DFT results

When monoclinic At2 Cl1 (C2, monoclinic) is calculated with LDA, the energy of formation is -0.36 eV/atom.
We ran HSE06 on tetragonal Cd1 Ge1 Rb2 Se4 (I-42m, tetragonal) and found that its calculated smallest direct gap is 2.986 eV.
We ran PBEsol on KNa2POS3 (Cm) (+1.5% biaxial strain in the (001) plane) and found that its calculated band gap is 3.03 eV.
We ran r2SCANh+SOC on Sn2Ge2SSe3 (Pm) (+1% biaxial strain in the (001) plane) and found that its calculated band gap is 1.33 eV.
When tetragonal Ge2 V2 Y1 (I4/mmm, tetragonal) is calculated with PBEsol, the volume is 16.9 Å³/atom.
We ran M06-2X on monoclinic Ga1 N3 Sc2 (P2_1/m, monoclinic) and found that its calculated band gap is 4.74 eV.
We ran PBEsol+SOC on rhombohedral Cd2 Ti3 (R-3m, rhombohedral) and found that its density of states within about 0.2 eV of the Fermi level is 1.165 states/eV per atom, its largest spin moment on one atom is 0.697 μB and its largest orbital moment on one atom, in size is 0.013 μB.
When tetragonal Ba1 Bi1 F1 Mg1 (P4/nmm, tetragonal) is calculated with WC, the mean electron mass is 0.33 m_e.
We ran HSE06 on cubic Al1 Co3 (Fm-3m, cubic) and found that its net moment is 1.29 μB/atom.
We ran PBEsol on Ca5Mg (P4/mmm) and found that its bulk modulus is 20 GPa.
When trigonal Ba2 Cl1 H3 (P-3m1, trigonal) is calculated with PBEsol, the volume is 19.6 Å³/atom.
We ran AM05 on orthorhombic Al2 N1 P1 (Pmn2_1, orthorhombic) (remark: doubtful: it includes the strain energy of another functional's geometry) and found that its energy of formation is -0.76 eV/atom.